Within r2SCAN+rVV10, O-doped Mo(110)/bilayer graphene coincidence interface (1 solute per 1.12 nm², 16:22 surface-cell coincidence, twist 6.2°, graphene strain -0.1% and -2.6%) (remark: not checked against measurements; an idealized interface, with no sites tried inside the graphene) is found to have a free-surface segregation energy from an interstitial site in bulk Mo (negative if bound) (solute on the Mo fracture surface) of -4.16 eV.